Calculated properties

Sr2Cu (space group I4/mcm), Ni substituting for Cu, 1 in 8 by optB86b-vdW -> DOS within ~0.4 eV of E_F 0.812 states/eV per atom
GdCuO₃ (space group R3̄c), Zn substituting for Cu, 1 in 8 by PBEsol+DMFT -> largest lasting magnetic moment of any d shell in the paramagnetic regime 0.151 Bohr magnetons, largest instantaneous d-electron local moment 0.947 Bohr magnetons
CaMgAu₄In₂ (space group C2/m) by PET-OMat-S (machine-learned potential) (remark: doubtful) -> atomic volume 20.8 Å3/atom
ordered Sb₂S₀.₅Te₂.₅ (space group C2/m), isolated sheet, 1 layer by r2SCAN+D3(BJ) -> cleaving energy 0.32 J m-2
V₉Mo₂ (space group C2/m), Zr substituting for vanadium (site 3 of 5), 5.56% Zr by r2SCAN meta-GGA -> DOS within ~0.4 eV of E_F 1.283 states/eV per atom
Pd₂AgSe₄ (space group Fd3̄m), neutral antisite Ag on the Pd sublattice, 56-atom cell, from the pure elements by optB88-vdW (remark: doubtful: it includes the strain energy of another functional's geometry) -> E_form 1.07 eV
Ag₂SiSe₃(100) slab (space group Cmc2₁), 12.0 Å film by HSE06 hybrid DFT -> ionization potential 6.00 eV
Ba₂HfSe₄(100) slab (space group I4/mmm), 12.8 Å film by HSE06 hybrid DFT -> surface energy 0.39 J m-2
Mg2ZrRh (space group C2/m), neutral Rh-on-Mg antisite (12-fold site), 32-atom cell, from the pure elements by r2SCAN meta-GGA -> E_form -0.44 eV
CaAuIn₂ (space group Cmcm) by v2-sregTM (remark: doubtful) -> DOS within ~0.2 eV of E_F 0.327 states/eV per atom
CsRbTe₃ (space group Cmc2₁) by DFT (PBEsol) -> ΔE_f -0.73 eV atom⁻¹
LaPtPdIn(112̄0) slab (space group P6̄m2), 9.2 Å film by r2SCAN meta-GGA -> ⟨d_NN⟩ 2.802 Å, slab thickness between the outermost nuclei 7.102 Å, minimum interatomic distance 2.706 Å